Sc2Ir5CoB2 (P4/mbm): calculated and measured properties

Lattice constant a: calculated: GGA-PBE 9.394 Å | measured: 9.303 Å (Ti3Co5B2 type, 298 K)
Lattice constant c: calculated: GGA-PBE 3.036 Å | measured: 3.031 Å (Ti3Co5B2 type, 298 K)
Net moment: calculated: GGA-PBE 0.293 μB/atom; r²SCAN 0.048 μB/atom | measured: 0.12 μB (saturation moment per atom, approximate)